First-principles data

## PrPdSb₂ (P4/nmm, tetragonal), (112) facet
r²SCAN results
surface energy per unit area: 0.84 J/m^2

## InAlBi₂ (I4̄2d, tetragonal), (110) facet
PBEsol results
surface energy per unit area: 0.39 J/m^2

## BaAg₂GeTe₄ (I222, orthorhombic), (031) facet
r²SCAN results
surface energy per unit area: 0.32 J/m^2

## SrZnBi₂ (I4/mmm, tetragonal), (103) facet
r²SCAN+rVV10 results
surface energy per unit area: 0.59 J/m^2

## Cs₃Tb₂Br₉ (R3̄c, rhombohedral), (101̄4) facet
r²SCAN+rVV10 results
surface energy per unit area: 0.21 J/m^2

## PbZrO4 (I41/a), (112) surface
r²SCAN+rVV10 results
surface energy per unit area: 1.30 J/m^2

## Zn₂GeO₄ (Pnma, orthorhombic), (100) facet
r²SCAN results
surface energy per unit area: 0.93 J/m^2

## CsHg₂Bi (Pnma, orthorhombic), (100) facet
r²SCAN results
surface energy per unit area: 0.23 J/m^2

## Sc8As4S3 (C2/m), (20-1) surface
r²SCAN results
surface energy per unit area: 0.73 J/m^2

## Ba₃SrNb₂O₉ (P6₃/m, hexagonal), (101̄1) facet
r²SCAN results
remark: perhaps lowered by a distortion
surface energy per unit area: 0.99 J/m^2

## YNiCu (Pmma, orthorhombic), (012) facet, NSP calculation
r²SCAN results
surface energy per unit area: 1.31 J/m^2

## Fe6AlSn (P4/mmm), (111) surface
r²SCAN results
surface energy per unit area: 1.80 J/m^2

## Ti₄VGa₃ (I4/mmm, tetragonal), (100) facet
r²SCAN results
surface energy per unit area: 1.99 J/m^2

## Hf₁₄ZrTaO₃₂ (P1, triclinic), (102̄) facet
r²SCAN results
surface energy per unit area: 1.58 J/m^2

## Ni₅SbSe₂ (I4/mmm, tetragonal), (001) facet, NSP calculation
r²SCAN+rVV10 results
surface energy per unit area: 0.25 J/m^2

## NaSr17Cu18P18 (P-3m1), (21-31) surface
r²SCAN results
surface energy per unit area: 1.04 J/m^2

## Ba₂AlGe₂ (Ibam, orthorhombic), (010) facet
r²SCAN results
surface energy per unit area: 0.35 J/m^2

## Hg5TeSe4 (I-4m2), (001) surface
r²SCAN results
surface energy per unit area: 0.15 J/m^2

## Zn₃Te₂Se (Imm2, orthorhombic), (100) facet
r²SCAN results
surface energy per unit area: 0.33 J/m^2

## NaPb₄Se₅ (Immm, orthorhombic), (010) facet
r²SCAN+rVV10 results
surface energy per unit area: 0.36 J/m^2

## K3Cu3P2 (R-3m), (0001) surface
r²SCAN+rVV10 results
remark: may be polar
surface energy per unit area: 0.56 J/m^2

## BiAsO4 (I41/a), (112) surface
r²SCAN+rVV10 results
surface energy per unit area: 0.91 J/m^2

## YCu₅Al₇ (Imm2, orthorhombic), (010) facet
r²SCAN results
surface energy per unit area: 1.38 J/m^2

## Rh₁₆Pt₇Cu (Cm, monoclinic), (010) facet
r²SCAN results
surface energy per unit area: 2.44 J/m^2